First-principles data

## Ir1 Mg1 Pt1 Zr1 (F-43m, cubic)
DFT-r2SCAN results
Bader partial charge averaged over Mg sites: 1.62 e
Bader partial charge averaged over Zr sites: 1.83 e
Bader partial charge averaged over Ir sites: -1.78 e
Bader partial charge averaged over Pt sites: -1.66 e

## Ag3 S8 Te1 Y3 (R-3m, rhombohedral)
DFT-r2SCAN results
Bader partial charge averaged over Ag sites: 0.51 e
Bader partial charge averaged over Y sites: 2.02 e
Bader partial charge averaged over Te sites: 1.31 e
Bader partial charge averaged over S sites: -1.11 e

## Ru1 Zn3 (I4/mmm, tetragonal)
DFT-r2SCAN results
Bader partial charge averaged over Ru sites: -0.59 e
Bader partial charge averaged over Zn sites: 0.20 e

## Ba1 Ca1 Mg2 Ni1 (P4/mmm, tetragonal)
DFT-r2SCAN results
Bader partial charge averaged over Ba sites: 0.83 e
Bader partial charge averaged over Ca sites: 1.12 e
Bader partial charge averaged over Mg sites: 0.86 e
Bader partial charge averaged over Ni sites: -3.66 e